Calculations on KLiZnO2 (P3m1) with r2SCAN yield a mean lattice thermal conductivity at 300 K of 6.754 W/(m K), a lattice thermal conductivity across the c axis at 300 K of 7.743 W/(m K), a lattice thermal conductivity along the c axis at 300 K of 4.776 W/(m K) and a mean lattice thermal conductivity at 300 K with a single isotope of each element of 6.865 W/(m K). With r2SCAN, we obtain for MgScCu4 (F-43m) (+2% axial strain in the [111] direction) (remark: without LO-TO splitting) a highest zone-center phonon frequency of 295 cm-1. With r2SCAN, we obtain for V4CN (C2/m) a phonon-limited resistivity at 300 K of 19.9 μΩ cm. With r2SCAN, we obtain for CdSc2ZrO (P4/mmm) a phonon-limited resistivity at 300 K of 29.6 μΩ cm. Calculations on TiGe (P63/mmc) with AM05 yield a calculated band gap of 0.00 eV. With PBEsol, we obtain for Ti2NbAu (P4/mmm) an elastic constant C13 of 120.3 GPa, an elastic constant C33 of 216.8 GPa, an elastic constant C44 of 67.97 GPa, a Poisson's ratio (Hill average) of 0.355, a longitudinal speed of sound in a polycrystal of 4.769 km/s and a transverse speed of sound in a polycrystal of 2.259 km/s. Calculations on SrPbTi2O6 (Pmm2) with DD-RSH-CAM yield a calculated smallest direct gap of 4.318 eV. Calculations on Sn3PtS4Se2Te2 (P1) with r2SCAN+D3(BJ) yield a mean distance from Sn to its 6 nearest neighbours of 2.691 Å.